Computed values

Q: What does r²SCAN give for As2 Pd1 Ti2 [P6<sub>3</sub>/mmc]?
A: The bare Drude plasma energy is 1.78 eV, the lowest principal unscreened plasma frequency is 1.68 eV, the lowest plasmon energy ħω_pl is 18.15 eV, the total solar absorptance of an opaque surface is 46 %, the VLT (10 nm film) is 25 % and the width of the hyperbolic region is 0.00 eV.

Q: What does r2SCAN+rVV10 give for Ag1 Cs1 Lu1 Te3 [Cmcm]?
A: The bare Drude plasma energy is 2.17 eV, the lowest principal unscreened plasma frequency is 0.24 eV, the lowest plasmon energy ħω_pl is 11.05 eV, the total solar absorptance of an opaque surface is 71 %, the VLT (10 nm film) is 90 % and the width of the hyperbolic region is 0.63 eV.